Simulation summary

Q: What does DFT (r2SCAN) give for NaLiRuO3 [C2/m]?
A: The energy offset ΔE to the next same-spin valence band is 0.05 eV.

Task: estimate the r2SCAN+rVV10 result for NaSr2BiS4 [Imma].
Answer: average atomic basin volume of sodium from Bader analysis 9.2 Å3, average atomic basin volume of strontium from Bader analysis 18.5 Å3, average atomic basin volume of bismuth from Bader analysis 22.3 Å3 and average atomic basin volume of sulfur from Bader analysis 33.1 Å3